{"formula": "third transition state in the aqueous cleavage of the Si-H bond of Si(OSiH3)3-H (a cluster model of silicon's native oxide) by OH⁻ with N(CH3)4⁺", "case": "3 further explicit waters, etchant at 1 mol/L, its parts already together, associative path; at this point: H transfer", "xc": "ωB97M-V/SMD//B3LYP-D4", "IAO charge on the central Si atom [e]": 1.93, "intrinsic atomic orbital (IAO) charge of the departing hydrogen [e]": -0.65}
{"formula": "the second intermediate in the aqueous cleavage of the Si-Si bond of Si(OSiH3)(SiH3)(OH)-SiH3 (a cluster model of silicon with oxygen) by OH⁻", "case": "3 further explicit waters, etchant at 1 mol/L, associative path; at this point: with the bond broken and a new group on the center", "xc": "ωB97M-V/SMD//B3LYP-D4", "IAO charge on the central Si atom [e]": 1.52, "intrinsic atomic orbital (IAO) charge of the departing silicon [e]": -0.26}
{"formula": "third transition state in the aqueous cleavage of the Si-Si bond of Si(SiH3)2(OH)-SiH3 (a cluster model of silicon) by HF2⁻", "case": "2 further explicit waters, etchant at 1 mol/L, associative path; at this point: H transfer", "xc": "ωB97M-V/SMD//B3LYP-D4", "IAO charge on the central Si atom [e]": 1.11, "intrinsic atomic orbital (IAO) charge of the departing silicon [e]": -0.08}
{"formula": "second saddle point along the reaction path for Si–Ge bond rupture by NH3 in water-solvated SiH2(GeH3)-GeH3 (cluster model for SiGe)", "case": "3 further explicit waters, etchant at 1 mol/L, direct path with no adduct; at this point: H transfer", "xc": "ωB97M-V/SMD//B3LYP-D4", "IAO charge on the central Si atom [e]": 0.78, "intrinsic atomic orbital (IAO) charge of the departing germanium [e]": -0.10}